Calculated properties

With rMS-RPBEl, we obtain for Mg5S2SeTe2 (R3m, #160) a m_h* (harmonic average over directions) of 0.544 mₑ.
Calculations on LaBiSc2O6 (R3) with DFT-LDA yield a m_h* (harmonic average over directions) of 7.175 mₑ.
With mBJ, we obtain for Pb4SSe2Te (Cmmm) (remark: doubtful) a m_h* (harmonic average over directions) of 0.162 mₑ.
Calculations on Cu2GaBTe2Se2 (C2) with DFT (PBEsol) yield a m_h* (harmonic average over directions) of 0.193 mₑ, an arithmetic mean of the Voigt and Reuss shear moduli of 34.39 GPa, an isotropic Young's modulus in the Voigt–Reuss–Hill (VRH) scheme of 89.06 GPa, a highest zone-center phonon frequency of the computed cell of 534.2 cm^-1, an alloy formation enthalpy from the I-4 parent compounds Cu2GaBSe4 and Cu2GaBTe4 of 24.88 meV per atom and a polycrystalline Poisson's ratio ν (Hill average) of 0.295.
With DFT (PBEsol), we obtain for BeCsSb (P-6m2, #187) a m_h* (harmonic average over directions) of 0.306 mₑ, an arithmetic mean of the Voigt and Reuss shear moduli of 22.19 GPa, an isotropic Young's modulus in the Voigt–Reuss–Hill (VRH) scheme of 54.00 GPa, a C11 of 81.40 GPa and a C12 of 23.10 GPa.
Calculations on SnSi5C6 (Pmm2) with r2SCAN meta-GGA yield a m_h* (harmonic average over directions) of 0.588 mₑ.
With TASK, we obtain for AlB3Ga3N7 (R3m, #160) a m_h* (harmonic average over directions) of 0.677 mₑ.
Calculations on AuAsSe4 (P-1) with r²SCAN+D3(BJ) (remark: doubtful) yield a m_h* (harmonic average over directions) of 0.942 mₑ.